Simulation summary

* wurtzite-structure (B4) CoO(0001) with 5.7 bridging OH per nm², standing in for the native oxide of cobalt, reaction C4H9O3P* + H* → C4H10 + O3P* at a full inhibitor layer of butylphosphonic acid (bound by BuPO3H2 → PC4H10O3* + H*; 2.8 per nm²), cell footprint 1.40 nm²: transition-state theory on optB88-vdW//r²SCAN+rVV10 (remark: r2SCAN+rVV10 missed its lab check on layers' densities and losses; a product that is written as adsorbed lies loose; other bonds change too; the loss may only thin the layer; this method nearly closes the oxide's gap) log₁₀ of the net reaction rate per surface site (s⁻¹) at 150 °C, side reactions ignored -18.7, log₁₀ of the net reaction rate per surface site (s⁻¹) at 250 °C, side reactions ignored -12.5, log₁₀ of the net reaction rate per surface site (s⁻¹) at 350 °C, side reactions ignored -8.2, log₁₀ of the net reaction rate per surface site (s⁻¹) at 450 °C, side reactions ignored -5.2
* amorphous MoO3 with 4.1 OH per nm² (a model of molybdenum's native oxide), carrying the product of Ru(chd)(CO)3 → Ru(chd)(CO)2* + CO, reaction Ru(chd)(CO)2* + H2 → RuH(chd)(CO)2* + H* (with that H on an atom that held the fragment), 1.46 nm² cell: HSE06-D3(BJ)//r²SCAN+rVV10 (remark: not checked against measurements; its electronic state is in doubt; one patch of a glass that a learned potential made; the precursor's own reaction is doubtful) reaction energy to the adsorbed products, relative to the separated reactants -1.20 eV
* clean TiN(100), reaction [C2H4S2]H* + Ru(EtCp)2 → [C2H4S2]Ru(EtCp)* + EtCpH (Ru(EtCp)2 = bis(ethylcyclopentadienyl)ruthenium) at a full inhibitor layer of 1,2-ethanedithiol (bound by ethanedithiol → C2H5S2* + ½ H2; 3.4 per nm²), cell footprint 1.78 nm²: r²SCAN+rVV10 (remark: not checked against measurements; other bonds change too; the reference layer relaxed to a lower form) reaction energy to the adsorbed products, relative to the separated reactants 0.52 eV, E(separated products) − E(separated reactants) 0.31 eV
* bare Cu(111) vs. methylated amorphous SiO2 standing in for SiOCH, σ(Si-CH3) = 2.8 nm⁻², σ(OH) = 1.4 nm⁻², initial uptake of bis(N,N'-diisopropylacetamidinato)manganese with no inhibitor, p_precursor = 10 Pa: transition-state theory on r²SCAN+rVV10 (no better than guessing on published processes) (remark: this method missed its lab check on sticking probabilities; first steps on ideal surfaces, not a film's selectivity; one patch of a glass that a learned potential made; the slab may have a lower form; this approach missed its lab check on selectivity; uptake on Cu(111) may be too high; uptake on SiOCH may be too high) log10 of the uptake selectivity for Cu(111) over SiOCH (ratio of rates) at 150 °C 0.0, log10 of the uptake selectivity for Cu(111) over SiOCH (ratio of rates) at 250 °C 0.0, log10 of the uptake selectivity for Cu(111) over SiOCH (ratio of rates) at 350 °C 0.0